Crystal & System & Method & Remark & Result \\
\hline
a-In–Ga–Zn–O with cation ratio In:Ga:Zn = 3:1:2 & O atom (neighbours Zn at 2.00 Å (which has 4 O), In at 2.15 Å (5 O), In at 2.19 Å (5 O), In at 2.20 Å (6 O)), defect-free, quenched sample 2, 1 eV broadening, energy scale calibrated to ZnO's measured peak & LAK with a full core hole on r2SCAN geometries & not checked against measurements; a learned potential made the glass & σ_peak (O K-edge absorption, 1st of 2 peaks) 1.33 Mb; O K-edge XAS peak cross-section (peak 2 of 2) 0.65 Mb \\
rutile TiO₂ with 2 Ti replaced by Al and 1 oxygen vacancy in a supercell of 8 formula units & lowest arrangement found, (001) film clamped to the lattice of RuO2, space group Cm, the ideal rutile cell's axes a ≤ b & r2SCAN+rVV10 & not checked against measurements & unit cell parameter a 4.467 angstrom; lattice parameter b 4.467 angstrom; unit cell parameter c 2.985 angstrom; cell volume divided by the number of formula units 29.76 Å3; largest departure of a unit-cell angle from 90° 1.7 deg \\
the gas-phase reaction Mo(NtBu)2(StBu)2 → Mo(NtBu)2(SH)(StBu) + Me2C=CH2 & - & transition-state theory on PBE0-D3(BJ)//ωB97M-V & not checked against measurements & lg(k∞/s⁻¹) at T = 200 °C -7.3; lg(k∞/s⁻¹) at T = 300 °C -3.5; lg(k∞/s⁻¹) at T = 400 °C -0.9 \\
bare Co(0001) & ordered monolayer of the amine C12H27N (R-NH2 → RNH2*, R = dodecyl), 4.76 molecules per nm², 1 per cell & r2SCAN+rVV10 on rev-vdW-DF2 geometries & this kind of calculation missed its lab check; such changes were mostly too negative & work function shift ΔΦ on coating -3.04 eV \\